compound & space group & case & method & remark & result \\
\hline
aqueous oxidation of the Si-Sb bond of SiH2(OH)-SbH2 (a cluster model of antimony-doped silicon) by HO2⁻ & - & 3 additional explicit water molecules, 1 M etchant, stepwise oxidation & PBE0-D3(BJ)/SMD//B3LYP-D4 & this method missed its lab check & activation free energy at 25 °C (largest rise from the reactants or any earlier minimum, on or off the pathway) 42.1 kJ/mol; log₁₀(k$_{TST}$/s⁻¹) per bond (25 °C, [etchant] = 1 M) 5.4 \\
β-gallium oxide & #12 & $\mathrm{Ge_{Ga}}$-$\mathrm{Ca_{Ga}}$ pair, charge state 0, at two Ga sites coordinated by 6 O at 1.94–2.07 Å and 4 O at 1.84–1.87 Å, respectively & r²SCAN & - & Bader charge on a single O atom at 2.9 Å from the defect centre -1.29 e; Bader charge on a single O atom at 3.0 Å from the defect centre -1.30 e; mean Bader charge on 2 O atoms at 3.4 Å from the defect centre -1.32 e; Bader charge on a single O atom at 3.8 Å from the defect centre -1.33 e; Bader charge on a single Ga atom at 4.1 Å from the defect centre 1.91 e; Bader charge on a single Ga atom at 4.2 Å from the defect centre 2.00 e \\